1. wet-etch step in which aqueous OH⁻ breaks the Ge-Si bond of the SiGe cluster model GeH2F-SiH3, explicit solvation by 3 further H2O, 1 mol dm⁻³ etchant, by an associative mechanism: PBE0-D3(BJ)/SMD//B3LYP-D4 (remark: this method missed its lab check; no saddle was found, so a constrained structure stands in for it) Gibbs energy of the second transition state relative to the separated reactants (Ge-Si breaks, 25 °C) 86.5 kJ/mol, Gibbs energy of the third transition state relative to the separated reactants (Ge-O forms, 25 °C) 81.7 kJ/mol
2. neutral Ti–O bond hydrolysis in Ti(OH)2F–OTi(OH)3 (TiO2 cluster model) in water, +3 explicit H2O, pure H2O, hydrolysis: ωB97M-V/SMD//B3LYP-D4 (remark: this method missed its lab check; the metal has fewer neighbors than in many solids, so may react far more easily than its film; the metal may hold too few waters; ωB97M-V's barriers on metals are below measured ones; forms with a further bridge, which can be much lower, were left out) gas-phase electronic part of the Gibbs energy barrier at 25 °C 80.7 kJ/mol, continuum solvation part of the Gibbs energy barrier at 25 °C -40.2 kJ/mol, zero-point part of the Gibbs energy barrier at 25 °C -0.3 kJ/mol, thermal enthalpy part of the Gibbs energy barrier at 25 °C -2.4 kJ/mol, entropic (-TΔS) part of the Gibbs energy barrier at 25 °C 4.2 kJ/mol
3. hydroxylated wurtzite ZnO(10-10) with 3.0 terminal OH, 3.0 bridging OH and 3.0 H2O per nm², surface O atom (bonded to H and 3 Zn; donating an H bond to O; 1.8 Å below the adsorbate-free surface's top heavy atom) beside reacted hexafluoroacetylacetone (enol) (split into C5HF6O2 (on Zn) and H (on O)), θ = 0.75 nm⁻²: PBEsol ΔSCF on r2SCAN+rVV10 geometries (remark: its lab check passed, but had no case like this; other products may be lower) core-level O 1s binding energy (from the vacuum level of the adsorbate-free surface, calibrated to one measured line) 536.63 eV, core-level O 1s binding-energy shift (relative to the substrate's own line) 1.58 eV
4. a-In–Ga–Zn–O with cation ratio In:Ga:Zn = 5:1:3, In atom (with a share of the trapped electrons; neighbours O at 2.07, 2.10, 2.26 and 2.29 Å; nearest metal In at 2.83 Å; 1.98 Å from the defect) at an O vacancy holding one H (charge -1; as H on metal; the missing O was bonded to 2 In and 2 Zn; nearest metals In at 1.7 Å, In at 2.0 Å, Zn at 2.3 Å, Zn at 2.9 Å and Ga at 3.6 Å): r2SCAN ΔSCF (remark: not checked against measurements; a learned potential made the glass; it may ionize in a larger cell; metals trap two of the electrons, and in HSE06 such forms are almost never as stable as charge +1; without the cell's charged background, about 0.2 eV higher per unit of positive charge) core-level In 3d binding-energy shift (relative to its element's mean in the defect-free film) -0.51 eV
5. cubic BN (F-43m) with Sn on 6.25% of the B sites (5.3×10²¹ cm⁻³), periodic array of neutral dopants, at the undoped r2SCAN lattice, no spin-orbit coupling: HSE06 on r2SCAN geometries (remark: not checked against measurements) Fermi level above the conduction band edge (undoped host with as many electrons in rigid bands) 1.160 eV, density of states at the Fermi level (undoped host with as many electrons in rigid bands) 7.8e+21 per eV per cm³
6. cuprite (Cu2O), complex formed by a copper vacancy and substitutional sodium on the copper site, charge -1, atom: Cu with 2 O at 1.83 to 1.86 Å, 2.9 Å from the defect: PBEsol ΔSCF on r2SCAN geometries (remark: such values missed their lab check, which had only other elements) core-level Cu 2p binding-energy shift (relative to the perfect crystal) -0.53 eV
7. (Mg, Ta) co-doped layered hexagonal AlN with 25% Mg and 12.5% Ta on the cation sites, layers held flat, on a wurtzite-phase (0001) template at -3% epitaxial strain, single quasirandom Al30Mg12Ta6N48 supercell: LDA (remark: not checked against measurements) lattice constant a 3.105 Å, lattice constant c 4.581 Å
8. a-In–Ga–Zn–O with cation ratio In:Ga:Zn = 3:1:2, Ga atom (bonded to 5 O; 3.51 Å from the defect) at interstitial H (charge -1; as H on metal; nearest metals Ga at 1.7 Å, In at 1.9 Å, In at 2.3 Å, Zn at 3.2 Å and Ga at 3.5 Å): r2SCAN (remark: not checked against measurements; a learned potential made the glass; usually not the lowest form at this charge; without the cell's charged background, about 0.2 eV higher per unit of positive charge; with the core hole its sign may differ) initial-state Ga 1s binding-energy shift (relative to its element's mean in the defect-free film) -0.27 eV, initial-state Ga 1s binding-energy shift (relative to the same atom without the defect) 0.03 eV
9. substoichiometric antipolar Pbca ZrO2 missing 1.56% of its oxygen atoms, with the vacancies uncompensated, Zr32O63 supercell in its lowest-energy orientation, clamped to the -2% biaxially strained (111) plane of the polar phase: PBEsol (remark: not checked against measurements) shortest edge of the pseudocubic cell 4.993 Å, middle edge of the pseudocubic cell 5.025 Å, longest edge of the pseudocubic cell 5.209 Å
10. Al(hfac)(CH3)2 adsorbed on Al/Cu-terminated θ-CuAl2(101), hfac: hexafluoroacetylacetonate: optB88-vdW//rev-vdW-DF2 (remark: the same calculation in rev-vdW-DF2 missed its lab check on binding energies; some starts fell apart, so it may be short-lived) harmonic free energy of adsorption at 10 Pa (200 °C) -0.40 eV, harmonic free energy of adsorption at 10 Pa (300 °C) -0.07 eV, harmonic free energy of adsorption at 10 Pa (400 °C) 0.25 eV
11. amorphous In-Ga-Zn oxide (In:Ga:Zn = 3:2:1), metal with a share of the trapped electrons at an O vacancy (charge 0): LAK on r2SCAN geometries (remark: such values missed their lab check; a learned potential made the glass; some sites aren't minima in HSE06; some sites include a lasting rearrangement of the glass) size of the quadrupole coupling C_Q of ⁷¹Ga (mean over 19 sites where that is Ga) 19.2 MHz, size of the quadrupole coupling C_Q of ⁷¹Ga (lowest of 19 sites where that is Ga) 13.6 MHz, size of the quadrupole coupling C_Q of ⁷¹Ga (highest of 19 sites where that is Ga) 31.0 MHz, scatter (1σ) of the size of the quadrupole coupling C_Q of ⁷¹Ga (over 19 sites where that is Ga) 4.3 MHz
12. cubic diamond (C), complex formed by nitrogen at a substitutional site and magnesium at a substitutional site, charge -1, atom: C with 3 C at 1.48 Å and 1 Mg at 1.83 Å, 1.8 Å from the defect: PBEsol ΔSCF on r2SCAN geometries (remark: such values missed their lab check; one k-point can split like atoms by about 0.3 eV) core-level C 1s binding-energy shift (relative to the perfect crystal) -3.82 eV
13. near-interfacial V_O defect with one N atom added, a-Al2O3 on a-InGaZnO4, in the amorphous InGaZnO4, 0.7 Å away from interface 2: r2SCAN (remark: one site in one model; a lower structure may be missing; the passivant doesn't stay bonded at the defect; includes a wider rearrangement of the stack; an unsure charge correction; its depth differs with its charge; not checked against measurements) passivation reaction energy (negative if exothermic) exchanging atoms with N2 molecules (Fermi level at mid-gap of amorphous InGaZnO4) 1.86 eV
14. HfO2 (Pca21), C on O's site, on the O site with 4 Hf neighbours at a mean 2.18 Å, net spin 0 μB at charge +2 and 1 μB at charge +1, in a metastable form at charge +2: HSE06 (remark: such energies were too low in their lab check) vertical emission energy if radiative (electron capture at charge +2) 1.99 eV, vertical photoionization energy (electron release from charge +1) 4.79 eV, vertical emission energy if radiative (hole capture at charge +1) 1.29 eV, vertical photoionization energy (hole release from charge +2) 4.10 eV
15. amorphous Ga-Zn oxide (Ga:Zn = 2:1), Zn atom (bonded to 4 O at 1.95 to 2.03 Å), defect-free, quenched sample 7: LAK on r2SCAN geometries (remark: such values missed their lab check; a learned potential made the glass) quadrupole coupling C_Q of ⁶⁷Zn 36.9 MHz
16. WSe2, selenium recoil atom, 2H polytype, 3-fold W-coordinated, 150-atom supercell at 0 K, r2SCAN+rVV10 lattice constants, recoil along [-1 0.04 0.96 0.42], 4° from the nearest bond direction, impact parameter 0.2 Å to the W atom 2.5 Å ahead, single trajectory at a 35.7 eV recoil: PBEsol on r2SCAN geometries (remark: not checked against measurements) potential energy over the perfect crystal's (at the trajectory's highest frame) 25.12 eV